- monoclinic Mg3SeS2 in Cc, #9: strained cells' stresses (r²SCAN) longitudinal (P-wave) modulus fed into AMSET 83 GPa
- tetragonal bismuth oxyselenide (Bi2O2Se) in I4/mmm, #139: strained cells' stresses (r²SCAN) longitudinal (P-wave) modulus fed into AMSET 123 GPa